Q: What does r2SCAN give for an O vacancy near the interface of amorphous La2O3 on amorphous SiO2 (0.1 Å into the amorphous SiO2 from interface 2, at a site bonded to 2 La + 1 Si) (remark: one site in one model; a metastable level in HSE06; not converged with the cell's size; the same calculation in HSE06 missed its lab check)?
A: The ε(+1/0) − E_VBM, a-La₂O₃ is 1.99 eV.